{"compound": "Hg3PdGa2Al3", "space_group": "P-62m", "system": "on the lattice of Mg3PdGa2Al3", "method": "optB88-vdW", "density of states within about 0.2 eV of the Fermi energy [states/eV per atom]": 0.369}
{"compound": "orthorhombic Ti2ZrBa3O9", "space_group": "Amm2", "method": "evGW0@r²SCAN", "computed min. direct gap [eV]": 4.053}